Computed values

We ran r²SCAN shifted to the HSE06 gap on Na3O4Sb (#13) and found that its refractive index at long wavelengths is 1.72, its electronic permittivity is 2.97, its refractive index at 589 nm is 1.75, its birefringence at long wavelengths is 0.049, its birefringence at 589 nm is 0.054 and its Abbe number is 35.

We ran r²SCAN+U shifted to the HSE06 gap on CaCo2O4 (I41/a) and found that its refractive index at long wavelengths is 2.34, its electronic permittivity is 5.50, its refractive index at 589 nm is 2.51, its birefringence at long wavelengths is 0.385, its birefringence at 589 nm is 0.492 and its Abbe number is 9.8.

We ran r²SCAN+rVV10 shifted to the HSE06 gap on Ac2CdN2Br2 (C2/m) and found that its refractive index at long wavelengths is 2.23, its electronic permittivity is 4.98, its refractive index at 589 nm is 2.32, its birefringence at long wavelengths is 0.051, its birefringence at 589 nm is 0.063 and its Abbe number is 18.

We ran r²SCAN shifted to the HSE06 gap on SrZr3O4F6 (Fm-3m) and found that its refractive index at long wavelengths is 1.83, its electronic permittivity is 3.35, its refractive index at 589 nm is 1.85, its Abbe number is 56, its onset of direct absorption at 1 per μm is 6.89 eV and its calculated onset above band gap is 0.49 eV.